formula & space group & method & states at the Fermi level [per eV per atom] \\
\hline
MgPd2Pt & Fm-3m & r²SCAN & 0.38 \\
Sr$_6$PdZn$_5$ & Cmmm & r²SCAN & 0.73 \\
Pd$_5$Pt$_2$Au$_5$ & C2/m & r²SCAN & 0.76 \\
Sc$_2$CoNiGa & Imm2 & r²SCAN & 0.62 \\
Ti$_3$RhAl$_2$N & Fd$\bar{3}$m & r²SCAN & 0.55 \\
Ti$_4$C$_3$P & P6$_3$/mmc & r²SCAN & 0.31 \\
HfZr$_3$C$_2$Sb$_2$ & P3m1 & r²SCAN & 0.48 \\
YZrRh & Pnma & r²SCAN & 0.89 \\
Ba$_2$Ag$_3$ZnBi$_4$ & P$\bar{4}$m2 & r²SCAN+rVV10 & 0.15 \\
Rh8Al & I4/mmm & r²SCAN & 1.18 \\
CaYCo$_4$Ge$_4$ & P4/mmm & r²SCAN & 0.39 \\
Ba$_3$Y$_4$Te$_8$ & C2/m & r²SCAN+rVV10 & 0.32 \\
Pt$_2$RhGe & P4/mmm & r²SCAN & 0.57 \\
La$_3$Ag$_2$Al$_7$ & R$\bar{3}$m & r²SCAN & 0.41 \\
Zr$_5$Co$_2$Ni & I4/mcm & r²SCAN & 1.10 \\
Y2Ru3Ir & P63/mmc & r²SCAN & 0.80 \\
Sc$_2$AuGe & P2$_1$/m & r²SCAN & 0.68 \\
Ag$_2$ScSn$_3$Te$_6$ & C2/m & r²SCAN+rVV10 & 0.25 \\
Sc$_3$Ga$_5$ & Pnma & r²SCAN & 0.46 \\
Mn6 Si6 Y1 & #191 & r²SCAN & 0.21 \\
La$_2$Pd$_4$AlSi$_3$ & P$\bar{4}$m2 & r²SCAN & 0.55 \\
Sc$_6$NiRu$_2$ & Fmmm & r²SCAN & 0.38 \\
Ni4Al3Ge & R3 & r²SCAN & 0.24 \\
Ni$_2$Cu$_{13}$ & P$\bar{1}$ & r²SCAN & 0.37 \\
Ca$_3$Au$_{14}$Bi & P3m1 & r²SCAN & 0.26 \\
YNiGa$_2$Al$_2$ & Cmcm & r²SCAN & 0.31 \\
Nb$_2$Pt$_9$Al & P4/mmm & r²SCAN & 0.63 \\
ScAuSi & P-62m & r²SCAN & 0.22 \\
CaCo4B4 & P42/n & r²SCAN & 0.31 \\
Mg4AuGa & P4/mmm & r²SCAN & 0.46 \\
La2CoAgC & P4/mmm & r²SCAN & 0.45 \\
BaRhIrB$_2$ & I$\bar{4}$m2 & r²SCAN & 0.22 \\